Computed values

At the r²SCAN+rVV10 level, C10H13Br2N [Fdd2, orthorhombic] shows a 4p orbital population per Br atom (occupied states) of 5.1 and a DOS-weighted average of E − E_VBM over occupied Br 4p states of -2.84 eV. According to r²SCAN+U, bismuth manganese vanadium oxide (BiMnVO5) [P-1, triclinic] has a magnitude of ms(Mn) with SOC of 4.16 Bohr magnetons. According to r²SCAN+rVV10, Rb2HfBr2Cl4 [I4/mmm, tetragonal] has a Vzz(Rb) of 0.64 ×10²¹ V/m², a quadrupole asymmetry parameter for rubidium of 0.00, a Rb quadrupolar coupling constant CQ (absolute value) of 2.05 MHz, a highest NQR transition frequency for Rb of 1.03 MHz, a Vzz(Hf) of 10.4 ×10²¹ V/m² and a quadrupole asymmetry parameter for hafnium of 0.00. According to r²SCAN+rVV10, C8H8Br2CoN2S2 [C2/c, monoclinic] has a valence-band separation Ev1 − Ev2 within the VBM spin channel of 0.30 eV. At the HSE06 hybrid DFT level, CsAc(CO3)2 [C2/c, monoclinic] shows a calculated bandgap of 6.42 eV. According to r²SCAN+rVV10, Y5CTe4 [I4] has a mean Bader basin volume V_Bader of Y of 16.8 Å3, a mean Bader basin volume V_Bader of C of 24.3 Å3 and a mean Bader basin volume V_Bader of Te of 39.5 Å3. At the r²SCAN+rVV10 level, Ag2HgI4 [P-42m] shows a bulk modulus K of 20 GPa. At the r2SCAN meta-GGA level, Ba4Eu4Zn3PtO15 [P63mc, hexagonal] shows an effective density of states in the valence band at room temperature of 4.8e+20 cm⁻³, a valence-band separation Ev1 − Ev2 within the VBM spin channel of 0.00 eV and an energy spacing ΔE between the α- and β-spin valence-band tops of 0.20 eV. At the r2SCAN meta-GGA level, LiRa2ReO6 [Fm-3m] shows a mean Bader basin volume V_Bader of Li of 3.5 Å3, a mean Bader basin volume V_Bader of Ra of 24.4 Å3, a mean Bader basin volume V_Bader of Re of 8.4 Å3 and a mean Bader basin volume V_Bader of O of 13.6 Å3. According to r2SCAN meta-GGA, GaHf5S8 [C2/m] has an average Bader charge of Ga of 0.59 e, an average Bader charge of Hf of 1.96 e and an average Bader charge of S of -1.30 e. According to r²SCAN shifted to the HSE06 gap+SOC, K2AtBr [R-3m] has a refractive index n (λ → ∞) of 1.75, an ion-clamped dielectric constant of 3.06, a real part of the complex refractive index at 589 nm of 1.80, an optical birefringence (λ → ∞) of 0.002, a Δn(589 nm) of 0.001 and a νd of 20. According to HSE06 hybrid DFT, C3H5CuIN3S [P21/c, monoclinic] has a calculated bandgap of 3.73 eV. At the r2SCAN meta-GGA level, iron aluminum germanide (Fe2AlGe) [P4/mmm, tetragonal] shows a bulk modulus K of 109 GPa. At the r²SCAN+rVV10 level, ordered Y2Se0.25S0.75 [R-3m, rhombohedral] shows a NN Y–S separation of 2.73 Å and a NN Y–Se separation of 2.80 Å. According to r2SCAN meta-GGA, barium copper gold silicide (Ba2CuAu6Si) [R-3m, rhombohedral] has a resistivity × MFP, worst axis of 30.7 ×10⁻¹⁶ Ω m². At the r2SCAN meta-GGA level, TbPtP [P-6m2] shows a plasma frequency ωp of 4.18 eV, an rms Fermi velocity ⟨v_F²⟩^(1/2) of 5.84 ×10⁵ m/s, a resistivity–mean free path product (ρλ) of 18.0 ×10⁻¹⁶ Ω m², a minimum plasma energy ħω_p of 4.13 eV, an ωp,max of 4.21 eV and a resistivity–mean free path product along the best axis of 15.6 ×10⁻¹⁶ Ω m².